| compound | symmetry | case | method | remark | result |
|---|---|---|---|---|---|
| solid V(S2CNEt2)2O | - | molecular crystal, space group P21/c, 4 formula units per primitive cell | r2SCAN+rVV10//rev-vdW-DF2 | the same calculation in rev-vdW-DF2 missed its lab check on differences between like compounds | static energy of sublimation ΔE_sub, phonons and molecular vibrations excluded 177.5 kJ/mol; ΔH_sub(298 K) estimated as ΔE_static − 2RT 172.5 kJ/mol |
| H at an interstitial site in amorphous In-Al oxide (In:Al = 2:1 at. ratio) | - | mean over sites | HISS + transition-state theory with r2SCAN prefactors | a learned potential made the glass; not checked against measurements | log10(k/s⁻¹) for the lowest-barrier proton transfer between O atoms at 100 °C, q = +1 3.7; log10(k/s⁻¹) for the lowest-barrier proton transfer between O atoms at 250 °C, q = +1 6.2; log10(k/s⁻¹) for the lowest-barrier proton transfer between O atoms at 400 °C, q = +1 7.6 |
| amorphous InGaZnO_x (In/Ga/Zn molar ratio 1/4/1) | - | O atom (neighbours Ga at 1.84 Å (which has 4 O), Zn at 1.99 Å (4 O), In at 2.11 Å (6 O); 2.58 Å from the defect) at an O vacancy (charge 0; the missing O was bonded to 2 Ga and 1 Zn; nearest metals Ga at 1.5 Å, Ga at 1.6 Å, Zn at 2.2 Å, Zn at 3.6 Å and Zn at 3.6 Å) | r2SCAN with half a core hole | such values missed their lab check; a learned potential made the glass | O K-edge NEXAFS onset shift referenced to the same atom without the defect 0.02 eV; centre-of-gravity shift of the O K-edge absorption spectrum with respect to the same atom in the defect-free cell -0.24 eV |
| monoclinic HfO2 | - | nitrogen-niobium pair (N_i–Nb_Hf), charge +1, spin 1/2, about C1 symmetry | DD-PBE0 on HSE06 geometries | this charge is never the stable one | net spin magnetization summed over all Hf sites 0.02 electrons; net spin magnetization summed over all N sites 0.55 electrons; net spin magnetization summed over all Nb sites -0.02 electrons; net spin magnetization summed over all O sites 0.46 electrons |
| Si-Si bond oxidation of Si(OH)3-Si(GeH3)3 (SiGe cluster model) by peracetic acid in aqueous solution | - | 3 further explicit waters, etchant at 1 mol/L, multistep oxidation | LC-ωPBE-D3(BJ)/SMD//B3LYP-D4 | this method missed its lab check | Gibbs free energy barrier at 25 °C (largest rise from the reactants or any preceding minimum) 86.1 kJ/mol; common logarithm of the transition-state theory (TST) rate per bond per second in 1 molar etchant at 25 °C -2.3 |
| low-density non-crystalline InGaZnO4 (mass density 5.24 g/cm³) | - | O atom (bonded to 2 In and 1 Ga; 2.93 Å from the defect) at an O vacancy with one H 2.1 Å away (charge -1; as H on metal; the missing O was bonded to 2 Ga and 1 Zn; the metals nearest to the vacant site are Ga at 1.4 Å, Ga at 1.4 Å, Zn at 1.9 Å, Ga at 3.8 Å and In at 3.8 Å) | r²SCAN | not checked against measurements; a learned potential made the glass; metals trap two of the electrons, and in HSE06 such forms are almost never as stable as charge +1; without the cell's charged background, about 0.2 eV higher per unit of positive charge; with the core hole its sign may differ | O 1s BE shift (initial state only) vs. mean O BE of the defect-free film -0.30 eV; initial-state contribution to the O 1s binding energy shift, referenced to the same atom with no defect present -0.12 eV |
| clean Pd(111) | - | C atom (in C2H5Zn; bonded to 3 H and C) of the adsorbed product of the step ZnEt2 → ZnEt* + Et*, coverage 0.95 per nm² | r2SCAN ΔSCF on r2SCAN+rVV10 geometries | its lab check passed, but had no case like this; the product may have lower forms | C 1s binding energy (referenced to the Fermi level, calibrated to one measured line) 283.88 eV |
| amorphous Ga-Zn oxide (Ga:Zn = 1:1) | - | O atom (bonded to 2 Ga and 1 Zn; 3.16 Å from the defect) at interstitial H (charge +1; as a hydroxyl; nearest metals Ga at 2.4 Å, Zn at 2.4 Å, Ga at 2.7 Å, Ga at 2.7 Å and Zn at 2.9 Å) | r²SCAN | such values missed their lab check; a learned potential made the glass; includes a lasting rearrangement of the glass | C_Q (e²qQ/h) of ¹⁷O 4.17 MHz; electric-field-gradient (EFG) asymmetry η 0.69 |
| V_P-H complex near the interface of coherently strained In0.5Ga0.5As on InP(001) | - | 2.3 Å into the InP from interface 1 | HISS | one site in one model; the same calculation in HSE06 missed its lab check | (+2/0) charge transition level above the VBM of In0.5Ga0.5As 0.47 eV |
| N in place of O at the 180° domain wall on (010) in polar orthorhombic (Pca21) HfO2 | - | with the tetragonal pattern reversed and the polar layers in register, which is locally Pbca, at -2% biaxial strain across the polar axis, charge -1, defect at (0.25, 0.75, 0.25) of the non-polar parent's cell, 3-fold O site, one defect per 52 Å² of wall, wall moving with oxygen crossing the cation plane | r2SCAN on r2SCAN+rVV10 geometries | not checked against measurements | intrinsic domain-wall motion barrier (no defect) for the same wall area 0.758 eV |
| H loss from SiHI2* to give SiI2* and H* on the Si-terminated (110) facet of Mo3Si already carrying 5.9 O adatoms per nm² | - | 1.35 nm² cell | r2SCAN+rVV10//rev-vdW-DF2 | the same calculation in rev-vdW-DF2 missed its lab check on clean surfaces' barriers; the layer rearranges into a higher form than its reference, and a lower one may exist; an adsorbed state may be short-lived | reverse Ea relative to isolated adsorbed products 0.35 eV |
| amorphous In-Ga-Zn oxide (In:Ga:Zn = 2:3:1) | - | Zn atom (neighbours O at 1.93, 1.95 and 2.18 Å; H at 1.60 Å; nearest metal Zn at 2.82 Å; 1.6 Å from the defect) at interstitial H (charge -1; as H on metal; nearest metals Zn at 1.6 Å, Zn at 1.8 Å, In at 2.6 Å, Ga at 3.1 Å and Ga at 3.4 Å) | HSE06 on r2SCAN geometries | such values missed their lab check; a learned potential made the glass; usually not the lowest form at this charge; includes a lasting rearrangement of the glass | ⁶⁷Zn C_Q 30.2 MHz; electric-field-gradient (EFG) asymmetry η 0.40 |
| gaseous W(CF3)F5 | - | name: pentafluoro(trifluoromethyl)tungsten | G0W0@ωB97X-D3(BJ)//ωB97X-D3(BJ) | not checked against measurements | electron binding energy of occupied level 13, numbered downward from the highest with degenerate levels taken together 37.5 eV; electron binding energy of occupied level 14, numbered downward from the highest with degenerate levels taken together 38.5 eV |
| clean Ru(0001) | - | band of the scissor of NH2 bonded to two Ru (2 modes per cell) at the reacting site after the step N2H4 → NH2* + NH2* (N2H4 dissociates at its N-N bond), 1.0 nm² cell | PBEsol | such values missed their lab check in r2SCAN+rVV10; the product may have lower forms | intensity-weighted average harmonic wavenumber 1468 cm^-1 |
| Mo(PF3)2* dissociation to Mo(PF3)* + PF3* on β-Mo2N(001) (Mo/N termination) | - | - | harmonic transition-state theory on optB88-vdW//rev-vdW-DF2 | the same calculation in rev-vdW-DF2 missed its lab check on barriers; the barrier may be far too high, as the path may not begin at the reactant's lowest pose; no saddle, as the path falls straight to the products | log10(k1/s⁻¹), forward step, T = 200 °C 4.8; log10(k1/s⁻¹), forward step, T = 300 °C 6.3; log10(k1/s⁻¹), forward step, T = 400 °C 7.3; log10 of the reverse rate constant in s⁻¹ at 300 °C, per site at unit coverages 8.6 |
| dissociation of gaseous Cr(CO)4(N2)⁻ into Cr(CO)4⁻ and N2 | - | - | ωB97M-V//ωB97X-D3(BJ) | not checked against measurements | D(0 K) 0.93 eV |
| isolated Zr atom on defective free-standing ML 1T-TiS2 (one V_S, upper S sublayer) | - | - | RPBE on r2SCAN+rVV10 geometries | the same calculation in r2SCAN+rVV10 missed its lab check; the atom pulls one of the sheet's from its place; a lower state that displaces an atom of the sheet isn't counted | binding energy at the most stable site, relative to the free atom (positive = bound) 5.90 eV; most favourable site energy, adatom on the perfect sheet taken as zero 0.27 eV |
| a shorted capacitor of tetragonal (P4mm) BaTiO3 (001) between Pt(001) electrodes | - | 17 cation planes thick, ending in TiO2, fcc Pt strained to fit the film, abrupt single-domain model, with Al in place of all the outermost cations at its top interface, polarized toward the top interface, planes counted from the interface that the polarization points away from | r2SCAN+rVV10 | not checked against measurements | g(EF) for cation layer 13 0.072 per eV per cation; g(EF) for cation layer 14 0.0014 per eV per cation; g(EF) for cation layer 15 0.13 per eV per cation; g(EF) for cation layer 16 0.013 per eV per cation; g(EF) for cation layer 17 0.0023 per eV per cation |
| bare RuO2(110) | - | etch step CCl4(g) → CCl3 (on 1 Ru) + Cl (on 1 Ru), where the CCl3 is held only through its Cl, with no bond from its C to the surface (CCl4 breaking its C-Cl bond), 1.18 nm² cell | RPBE//r2SCAN+rVV10 | not checked against measurements; its electronic state is in doubt; r2SCAN+rVV10's magnetism here may be an artefact | reaction barrier with respect to the adsorbed reactant 0.22 eV; transition state energy with respect to the separated reactants 0.47 eV; Ea,overall (largest rise from any state to a later one) 0.47 eV |
| wurtzite AlN | P63mc | Hf on Al's site next to Li on Al's site, charge +1, spin 1, about Cs symmetry, nucleus: Al with 4 N at 1.87 to 1.89 Å, 1.89 Å from the atom with the most spin, mean of 2 alike, the higher in isotropic coupling's size of 2 such | DD-PBE0 on HSE06 geometries | - | ²⁷Al nuclear quadrupole coupling constant (NQCC) 3.93 MHz; N↑ − N↓ in the atom's Voronoi cell -0.002 electrons |
| porous organosilicate glass (SiCOH) with two methyl groups to three Si (modelled as Si27C18O45H54) | - | reaction Si-O + H2S → Si-SH + H-O of one molecule with one Si-O bond, at one 1.61 Å bond picked as typical, with the attacked Si bonded to 4 O, and the leaving O to 2 Si at an angle of 149° to the bond, in the product | r2SCAN+rVV10 | the glass is a bond-switching model | Bader effective charge of the Si being attacked 3.13 e; net Bader charge on the departing O -1.50 e; Bader charge of the molecule-derived S -0.63 e; transferred-H Bader charge 0.64 e |
| the reactant complex of the gas-phase protolysis WH2Cp2 + HBr → WHCp2Br + H2 | - | singlet | ωB97X-D3(BJ) | - | W-H bond length (bond that breaks during the reaction) 1.71 Å; Mayer bond index of the W-H bond that the reaction cleaves 0.84; H-Br bond length (bond that breaks during the reaction) 1.47 Å; Mayer bond index of the H-Br bond that the reaction cleaves 0.83; r_W–Br (bond formed during the reaction) 4.04 Å; W-Br MBO (bond formed on reaction) 0.06 |
| alpha-GaN | - | silver incorporated on the gallium sublattice (AgGa), charge 0, spin 1, about Cs symmetry, nucleus: N with 3 Ga at 1.93 to 1.95 Å and 1 Ag at 2.18 Å, with the most spin, mean of 2 alike | PBEsol on HSE06 geometries | - | isotropic ¹⁴N hfcc 10.3 MHz; nitrogen-14 anisotropic hyperfine parameter (A∥ − a)/2 8.36 MHz; quadrupolar coupling constant CQ for nitrogen-14 1.76 MHz; N↑ − N↓ in the atom's Voronoi cell 0.373 electrons |
| corundum-type Ga2O3 | - | zinc interstitial defect (Zn_i), charge +2 | PBEsol | - | Zn-O bond length (6 nearest O atoms) 2.05 Å; radial force constant kr between Zn and each of its 6 nearest O neighbours 4.1 eV/Å²; Zn-Ga bond length (2 nearest Ga atoms) 2.35 Å; radial force constant kr between Zn and each of its 2 nearest Ga neighbours 8.3 eV/Å² |